Calculated properties

| Formula | Space group | Case | Theory | Remark | Axial ¹⁰⁷Ag hyperfine coupling b (A∥ = a + 2b) [MHz] |
|---|---|---|---|---|---|
| zinc-blende SiGe | F-43m | Ag on Si's site, an ordered alloy, charge +1, spin 1, about Cs symmetry, nucleus: Ag with 4 Ge at 2.52 to 2.58 Å, part of the defect, 2.52 Å from the atom with the most spin | DD-PBE0 on HSE06 geometries | transition-metal guests' couplings missed their lab check; the orbital term is left out, and may be large | 6.34 |
| rock-salt magnesium oxide | - | Ag substitutional on Mg (Ag_Mg), charge +1, spin 1, about Oh symmetry, nucleus: Ag with 6 O at 2.15 Å, part of the defect and with the most spin | PBEsol on HSE06 geometries | transition-metal guests' couplings missed their lab check; the orbital term is left out, and may be large | 0.00 |